Q: What does r2SCAN+rVV10 give for Pb2SeS [#123] (remark: doubtful: the cell and its end members may not have kept one structure)?
A: The E_mix (ref. PbS and PbSe, both Fm-3m) is 13.64 meV/atom.